According to DFT-LDA, Os2Nb4N3 (R3m, No. 160) has a volume of 12.0 Å³ per atom.
According to r2SCAN+rVV10, PdAg15 (P-6m2, No. 187) has a volume of 16.8 Å³ per atom.